First-principles data

breaking of the Si-O bond in a cluster model of SiO2, Si(OH)F2-OSi(OH)3, on reaction with H2F3⁻ in the aqueous phase, microsolvated by 3 extra waters, 1 mol/L etchant, associative route by ωB97M-V/C-PCM//B3LYP-D4 (remark: this method missed its lab check) → Gibbs energy barrier at 25 °C (largest rise from the reactants or any minimum reached first) 30.9 kJ/mol, log10 of the Eyring rate per bond in s⁻¹ (25 °C, 1 mol/L of etchant) 7.4
zincblende GaAs, Cu-on-Ga substitution complexed with a S-on-As substitution, charge -1, C3v symmetry, atom: the defect's S, with 1 Cu and 3 Ga as neighbours by r²SCAN → on-site force constant (stiffest axis, with all other atoms held) 8.00 eV/Å², on-site force constant (middle axis, with all other atoms held) 7.99 eV/Å², on-site force constant (softest axis, with all other atoms held) 6.91 eV/Å²
bixbyite In2O3 (Ia-3), Te on O's site, charge +1, spin 1/2, about C1 symmetry, nucleus: Te with 1 O at 2.25 Å and 4 In at 2.55 to 3.06 Å, part of the defect and with the most spin by HSE06 (remark: this charge is never the stable one; the isotropic part lacks core polarization; in a test radical the isotropic part was over 25% off the all-electron value) → isotropic ¹²⁵Te hyperfine coupling a -1703 MHz, axial ¹²⁵Te hyperfine coupling b (A∥ = a + 2b) -403 MHz
α-cristobalite SiO2(101) with 4.9 single Si-OH groups per nm², reaction O-H* + SbBr3 → O-SbBr2* + HBr (first ligand exchange), 1.63 nm² slab cell by r²SCAN+rVV10 (remark: not checked against measurements) → adsorption energy before reaction (negative if bound) -0.70 eV, reaction energy (from the separated reactants to the separated products) 0.36 eV, reaction energy (from the separated reactants to the separated products, at the best site found) 0.12 eV, reaction energy (from the separated reactants to the adsorbed products, before desorption) -0.21 eV, desorption energy of the gaseous product 0.57 eV
product complex of the gas-phase ligand exchange Ir(acac)3 + BH3 → IrH(acac)2 + BH2OC(CH3)(CHC(CH3)(O)), singlet; acac: acetylacetonate by r²SCAN-D4//ωB97X-D3(BJ) (remark: not checked against measurements) → enthalpy at 298 K relative to the separated reactants -135.0 kJ/mol
Ru(0001) fully covered with fcc-site H, Si atom (in C8H23N2Si; bonded to 2 H and 2 N, and to 2 Ru of the surface) of reacted SiH2(NEt2)2 (turned into C8H23N2Si (with H from the slab, on Ru)), θ = 0.63 nm⁻² by r²SCAN on r²SCAN+rVV10 geometries (remark: other products may be lower) → Bader charge of Si (ground state) 2.36 e, Bader charge of Si (with the core hole, counting its charge) 1.45 e, adsorbate's gain of Bader electrons with the core hole (which overstates the charge transfer) 1.02
antipolar orthorhombic (Pbca) Hf0.5Zr0.5O2 with Sc on 6.25% of the cation sites and Cl on 3.12% of the anion sites, stress-free, one quasi-random Hf15Zr15Sc2O62Cl2 cell by r²SCAN+rVV10 → effective coordination number of O 3.4, mean bond length of O 2.141 Å, effective coordination number of Cl 3.2, mean bond length of Cl 2.492 Å
vapor-phase conversion of SiHCl(CH3)2 and SiH4 into SiH2ClCH3 and SiH3CH3 by exchange of ligands by ωB97X-D3(BJ) → activation entropy at 298 K and 1 bar (from separated reactants, singlet path) -157.6 J/(mol K), zero-point contribution to the activation enthalpy (from separated reactants, singlet path) 10.5 kJ/mol